{"formula": "Ge", "sg": "Fd-3m", "case": "in tension along [211], other stresses relaxed", "xc": "DFT-r2SCAN", "distance between the Ge-Ge neighbours that the load stretches most (at 12.5% tensile strain) [Å]": 2.655, "distance between the Ge-Ge neighbours that the load stretches most (at 15% tensile strain) [Å]": 2.707, "distance between the Ge-Ge neighbours that the load stretches most (at 17.5% tensile strain) [Å]": 2.759, "distance between the Ge-Ge neighbours that the load stretches most (at 20% tensile strain) [Å]": 2.827, "distance between the Ge-Ge neighbours that the load stretches most (at 22.5% tensile strain) [Å]": 2.896}